First-principles data

r2SCAN+rVV10 gives the reaction Ge2H6(g) → GeH3* + GeH3* (dissociative adsorption) at the two atoms of one dimer (bare Ge and bare Ge) on Si(001)-(2×1):H surface, apart from the reacting sites (2.36 nm² surface cell) a d_Ge–Ge in the final state (FS), shorter of two bonds formed of 2.42 Å and a newly formed Ge–Ge bond length in the product (longer of two) of 2.42 Å.

r2SCAN+rVV10 gives the reaction Ge2H6(g) → GeH3* + GeH3* (dissociative adsorption) at the two atoms of one dimer (bare Ge and bare Ge) on otherwise H-covered Ge0.875Sn0.125(001)-2×1, strained to the lattice of Ge (−1.9%) (2.56 nm² cell) (remark: one random arrangement of the alloy) a d_Ge–Ge in the final state (FS), shorter of two bonds formed of 2.42 Å and a newly formed Ge–Ge bond length in the product (longer of two) of 2.42 Å.

r2SCAN+rVV10 gives the reaction Ge2H6(g) + Cl* → GeH3* + GeH3Cl(g) (exchange with a surface group; the two bonds swap partners) at a surface Ge atom on Cl-terminated Ge(111) (1.25 nm² surface cell) a formed Ge-Ge bond length in the final state (FS) of 2.45 Å.